First-principles data

| Crystal | Symmetry | Case | Method | Remark | Magnetic moment [μB per atom] |
|---|---|---|---|---|---|
| FeCo2Ni | P4/mmm | -1% isotropic strain within the (100) plane | GGA-PBE | - | 1.6 |
| NiO | R-3m | uniaxial [0001] strain of -1.2% | GGA-PBEsol | - | 0.0 |
| Fe2CoPt | P-6m2 | - | r²SCAN | - | 1.9 |
| GeNiSi | F-43m | in the unit cell of PtNiSi | GGA-PBEsol | - | 0.0 |
| CoAgCu | P3m1 | - | PW91 | not the ground state | 0.5 |
| beta-LiVAsO5 | - | uniaxial [100] strain of +1.5% | PBE+U | - | 0.1 |
| BaNbMnSb2 | I-4m2 | on the lattice of BaNbMnAs2 | GGA-PBEsol | - | 0.4 |
| La2RuAlO6 | I4/m | ε_biax = +1% in the (001) plane, all other strains zero | DFT-LDA | - | 0.1 |